First-principles data

Q: What does r2SCAN+rVV10 fit to orders, Monte Carlo give for KCrTeSe (F-43m)?
A: The Curie point from a fit to magnetic orderings is 326 K.

Q: What does r2SCAN+rVV10 fit to orders, Monte Carlo give for Cd2Zn5Fe2S10 (Pma2) (transition: Curie)?
A: The Curie point from a fit to magnetic orderings is 374 K.

Q: What does r2SCAN fit to orders, Monte Carlo give for Cd6BeCoCr16S32 (P3m1) (transition: Curie)?
A: The Curie point from a fit to magnetic orderings is 234 K.

Q: What does r2SCAN+rVV10 fit to orders, Monte Carlo give for KCrSe2 (R-3m)?
A: The Curie point from a fit to magnetic orderings is 110 K.

Q: What does r2SCAN+U fit to orders, Monte Carlo give for Fe2GaVO6 (R3) (transition: Curie)?
A: The Curie point from a fit to magnetic orderings is 346 K.

Task: estimate the r2SCAN fit to orders, Monte Carlo result for CuCr4VS8 (F-43m) (transition: Curie).
Answer: Curie point from a fit to magnetic orderings 261 K

Measurements on Er2Mn2O7 (Fd-3m) find a Curie temperature of 35 K (pyrochlore).
Task: estimate the r2SCAN+U fit to orders, Monte Carlo result for Er2Mn2O7 pyrochlore (transition: Curie).
Answer: Curie point from a fit to magnetic orderings 55 K

When VBO3 (R-3c) is measured, the Curie temperature is 32.5 K (calcite type).
Q: What does r2SCAN+U fit to orders, Monte Carlo give for calcite-type vanadium(III) borate (transition: Curie)?
A: The Curie point from a fit to magnetic orderings is 57 K.